With r2SCAN, we obtain for Pb4CdSe5 (I4/m) a calculated band-gap energy of 0.95 eV.

Calculations on α-germanium monoselenide (Pnma) with vdW-DF-cx yield a calculated band-gap energy of 0.62 eV. In experiments on GeSe (Pnma), the band gap is 1.16 eV (orthorhombic).